DFT results

Compound; Space group; System; Method; Result
Hf4Sn2N3; P-3m1; (0001) surface, slab: large; RPBE; adsorption energy of O by RPBE 1.53 eV
Mg6Cd6Sn12BiP23; P1, No. 1; -; HSEsol; calculated band gap with spin-orbit coupling 1.37 eV
In2Ta3S6; P-62m, No. 189; -; r2SCAN; volume 21.2 Å³/atom
Rb2PbBr4; Pbca; -; r²SCAN+rVV10; net magnetic moment 0.00 μB/atom